W$_{2}$GeSn$_{3}$ (Cm), +2.25% shear strain between [010] and [001] by rev-vdW-DF2 → density of states within about 0.2 eV of the Fermi level 0.299 states/eV per atom
MgAu$_{2}$Ga (Fm$\bar{3}$m) by DFT (PBEsol) → density of states within about 0.2 eV of the Fermi level 0.282 states/eV per atom, shear modulus (Hill average) 14.46 GPa, Young's modulus (Hill average) 41.47 GPa, elastic constant C11 108.3 GPa, elastic constant C12 103.5 GPa, elastic constant C44 37.29 GPa
Mo$_{2}$RhNi (Pmmn), +1.5% biaxial strain in the (001) plane by DFT (r2SCAN) → density of states within about 0.2 eV of the Fermi level 0.661 states/eV per atom, energy relative to the unstrained cell 8.673 meV/atom, mean in-plane stress, positive in tension 6.765 GPa
SrScS$_{2}$ (R$\bar{3}$m) by hybrid DFT (HSE06) → density of states within about 0.2 eV of the Fermi level 0.355 states/eV per atom, mean Fermi velocity 6.087 10⁵ m/s, shear modulus (Hill average) 50.89 GPa, Young's modulus (Hill average) 125.0 GPa, elastic constant C11 135.8 GPa, elastic constant C12 37.23 GPa
U$_{2}$Hf (P6/mmm) by DFT (PBEsol) → density of states within about 0.2 eV of the Fermi level 1.764 states/eV per atom, mean Fermi velocity 2.121 10⁵ m/s, shear modulus (Hill average) 104.1 GPa, Young's modulus (Hill average) 246.5 GPa, elastic constant C11 264.9 GPa, elastic constant C12 97.31 GPa
TiNb$_{4}$C$_{4}$ (I4/m), +2% uniaxial strain along [110], other dimensions held by vdW-DF-C09 → density of states within about 0.2 eV of the Fermi level 0.488 states/eV per atom
TiNbMo$_{5}$ (Fmm2), +1% uniaxial strain along [010], other dimensions held by DFT (r2SCAN) → density of states within about 0.2 eV of the Fermi level 0.802 states/eV per atom, energy relative to the unstrained cell 1.466 meV/atom, uniaxial stress, positive in tension 3.389 GPa
LaZnIn (P63mc) by PBEsol+D3(BJ) → density of states within about 0.2 eV of the Fermi level 0.178 states/eV per atom
Y$_{4}$SnGeSe$_{2}$ (P2/m) by AM05 → density of states within about 0.2 eV of the Fermi level 0.271 states/eV per atom
Zn2InBi2 (I4/mmm), on the lattice of Zn2InSb2 by r2SCAN+SOC → density of states within about 0.2 eV of the Fermi level 0.337 states/eV per atom
Sn3Te4 (R-3m) by hybrid DFT (HSE06) → density of states within about 0.2 eV of the Fermi level 0.183 states/eV per atom
NbGaO$_{2}$ (R$\bar{3}$m) by DFT (r2SCAN) → density of states within about 0.2 eV of the Fermi level 0.357 states/eV per atom, mean Fermi velocity 5.614 10⁵ m/s
CaGa$_{2}$Sb (P4/mmm) by DFT (LDA) → density of states within about 0.2 eV of the Fermi level 0.414 states/eV per atom
Fe$_{2}$MnNi (Fm$\bar{3}$m) by revTPSS → density of states within about 0.2 eV of the Fermi level 1.139 states/eV per atom, mean Fermi velocity 1.662 10⁵ m/s, spin polarisation near the Fermi level -12.25 %, largest spin moment on one atom 2.715 μB
RhCo$_{3}$Ag$_{3}$Au (P$\bar{4}$m2), on the lattice of RhCo3Ag3Cu by DFT (r2SCAN) (remark: doubtful: it relaxed to a cell whose proportions differ from the given one's by over 8%) → density of states within about 0.2 eV of the Fermi level 0.628 states/eV per atom, spin polarisation near the Fermi level -58.70 %, largest spin moment on one atom 2.105 μB
Mn2AlGa (P4/mmm), on the lattice of Mn2CuGa by DFT (PBEsol) → density of states within about 0.2 eV of the Fermi level 0.530 states/eV per atom, mean Fermi velocity 4.524 10⁵ m/s, spin polarisation near the Fermi level -24.50 %, largest spin moment on one atom 2.319 μB, magnetocrystalline anisotropy (positive for an easy axis) 0.132 meV/atom, magnetocrystalline anisotropy per volume (positive for an easy axis) 1.705 MJ/m³
CdSnAs$_{2}$ (cadmium tin arsenide) (Cm), on the lattice of HgSnAs2 by DFT (PBEsol) (remark: doubtful: it relaxed to a cell whose proportions differ from the given one's by over 8%) → density of states within about 0.2 eV of the Fermi level 0.189 states/eV per atom, mean Fermi velocity 3.746 10⁵ m/s
Nb2W3Mo4 (P-3m1) by DFT (r2SCAN) → density of states within about 0.2 eV of the Fermi level 0.383 states/eV per atom
ε-titanium monoxide, -1.5% biaxial strain in the (0001) plane by HSE03 → density of states within about 0.2 eV of the Fermi level 0.059 states/eV per atom
fluorite-type purple plague, +3% shear strain between [001] and [110] by DFT (r2SCAN) → density of states within about 0.2 eV of the Fermi level 0.293 states/eV per atom, mean Fermi velocity 11.01 10⁵ m/s, energy relative to the unstrained cell 2.428 meV/atom, shear stress 1.541 GPa
ScNi2Pt2Au (Imm2) by OFR2 → density of states within about 0.2 eV of the Fermi level 0.792 states/eV per atom
Rb$_{2}$CoF$_{6}$ (Fm$\bar{3}$m) by DFT (PBEsol) → density of states within about 0.2 eV of the Fermi level 0.898 states/eV per atom, spin polarisation near the Fermi level -100 %, largest spin moment on one atom 0.778 μB
Mg2RhAl3 (R-3m), at 5 GPa by r2SCAN+SOC → density of states within about 0.2 eV of the Fermi level 0.295 states/eV per atom
Co$_{4}$Al$_{3}$Ge (P4/mmm), at 10 GPa by HSEsol → density of states within about 0.2 eV of the Fermi level 0.121 states/eV per atom, spin polarisation near the Fermi level 15.50 %, largest spin moment on one atom 0.973 μB
NbSeTe, sheet by DFT (LDA) → density of states within about 0.2 eV of the Fermi level 1.049 states/eV per atom
Hg2Ga3AlIn2 (Immm) by LAK → density of states within about 0.2 eV of the Fermi level 0.310 states/eV per atom
Mn$_{8}$Ge (I4/mmm) by DFT (LDA) → density of states within about 0.2 eV of the Fermi level 1.228 states/eV per atom
GdScPb (I4/mmm) by DFT (PBEsol) → density of states within about 0.2 eV of the Fermi level 1.339 states/eV per atom, spin polarisation near the Fermi level -7.30 %, largest spin moment on one atom 6.949 μB
ScPt$_{2}$Ga (Cmcm) by hybrid DFT (HSE06) → density of states within about 0.2 eV of the Fermi level 0.330 states/eV per atom
Ru$_{6}$Co (R$\bar{3}$m), at 1.5 GPa by DFT (PBEsol) → density of states within about 0.2 eV of the Fermi level 1.423 states/eV per atom, spin polarisation near the Fermi level 8.50 %, largest spin moment on one atom 0.691 μB
YLuAu$_{2}$In$_{4}$ (Amm2) by DFT (r2SCAN) → density of states within about 0.2 eV of the Fermi level 0.374 states/eV per atom
ZrSnSe2Te2 (P-3m1), on the lattice of ZrPtSe2Te2 by r2SCAN+D3(BJ) → density of states within about 0.2 eV of the Fermi level 0.257 states/eV per atom